| crystal | symmetry | system | method | result |
|---|---|---|---|---|
| orthorhombic HgCd$_{2}$Se$_{2}$S | Cmc2$_{1}$, #36 | CB electrons | HSE06 with spin–orbit coupling | Seebeck coefficient at 900 K (doping 1e+18 per cm³) -353 μV/K; Seebeck coefficient at 900 K (doping 1e+19 per cm³) -172 μV/K |
| orthorhombic In$_{3}$O$_{2}$F$_{5}$ | Pnma, #62 | at a temperature of 600 K | r²SCAN | lattice thermal conductivity within one 100 nm grain (a) 2.2 W/(m K); lattice thermal conductivity within one 100 nm grain (b) 1.5 W/(m K); lattice thermal conductivity within one 100 nm grain (c) 1.7 W/(m K) |